Task: estimate the r2SCAN+rVV10 result for a 4-atom Mn cluster on Ag(111) (unreacted with the surface) (remark: this method missed its lab check).
Answer: energy of the non-flat (heaped or upright) geometry referenced to the flat-lying geometry 0.73 eV